First-principles data

Crystal & Case & Functional & Computed energy gap [eV] \\
\hline
FeOCl-type zirconium nitride bromide & atomically thin sheet, layer count 2 & HSE06@PBE & 3.13 \\